Computed values

Calculations on Pb5Cu2Se6 in C2/m with HSE06 yield a net spin moment of 0.00 μB per atom.
With r²SCAN, we obtain for zincblende beryllium selenide in F-43m, cubic a net spin moment of 0.00 μB per atom.
Calculations on InAl<sub>4</sub>N<sub>5</sub> (indium aluminum nitride) in P2<sub>1</sub>, monoclinic with HSE06 yield a net spin moment of 0.00 μB per atom.
Calculations on SnP2 in P-421m with HSE06 yield a net spin moment of 0.00 μB per atom.
With r²SCAN, we obtain for CuAl3 in Cmcm a net spin moment of 0.00 μB per atom.
Calculations on YBi2O4I in P4/mmm with HSE06 yield a net spin moment of 0.00 μB per atom.
Calculations on Na<sub>4</sub>BeN<sub>2</sub> (sodium beryllium nitride) in R-3m, rhombohedral with r²SCAN yield a net spin moment of 0.00 μB per atom.
With HSE06, we obtain for W<sub>7</sub>MoTe<sub>16</sub> (tungsten molybdenum telluride) in P-6m2, hexagonal a net spin moment of 0.00 μB per atom.
Calculations on Li<sub>2</sub>DyRhPt<sub>2</sub> intermetallic in P-3m1, trigonal with PBEsol (remark: 4f moments left out) yield a net spin moment of 0.00 μB per atom.
With r²SCAN, we obtain for CaSi2 in I41/amd a net spin moment of 0.00 μB per atom.
With r²SCAN, we obtain for Ba<sub>2</sub>PbHgO<sub>6</sub> (barium lead mercury oxide) in C2/m, monoclinic a net spin moment of 0.00 μB per atom.
Calculations on Rb<sub>3</sub>NiO<sub>3</sub> (rubidium nickel oxide) in P2<sub>1</sub>/c, monoclinic with r2SCAN+U (remark: the magnetic order is undecided) yield a net spin moment of 0.00 μB per atom.